compound, symmetry, functional, theoretical least direct gap [eV]
Ni2AlO4, No. 74, HSE06 hybrid DFT, 0.48